Te6O11Br2 in Cmcm, No. 63, sheared by +3% between the [001] and [010] axes / r2SCAN / CBM effective mass 0.96 m_0
LaBiSc2O6 in P-3m1, No. 164 / MACE-MPA-0 (machine-learned potential) / cell volume per atom 15.1 Å^3/atom
Pt4TiSi3 in Pm / PBEsol / density of states N(E) averaged over approximately EF ± 0.2 eV 0.357 states/eV per atom
monoclinic InGaO3 in C2/m, No. 12, at 2.5 GPa / PBE / CBM effective mass 0.21 m_0